crystal  space group  method  remark  energy of mixing ΔE_mix (reference states: Fe5Ir7 and Co5Ir7, both in space group Cmmm) [meV atom⁻¹]
Ir7Co3Fe2  Cmmm, No. 65  AM05  doubtful: it includes the strain energy of another functional's geometry  -13.24